Calculated properties

Q: What does r²SCAN on HSE06 geometries give for B_i in boron nitride (BN) (space group F-43m, No. 216) (charge +2, spin 1/2, about C3v symmetry, nucleus: B with 4 N at 1.55 to 1.59 Å, 2.48 Å from the atom with the most spin) (remark: this charge is never the stable one; in a test radical the isotropic part was over 25% off the all-electron value)?
A: The isotropic ¹¹B hyperfine coupling a is 15.7 MHz and the axial ¹¹B hyperfine coupling b (A∥ = a + 2b) is 1.13 MHz.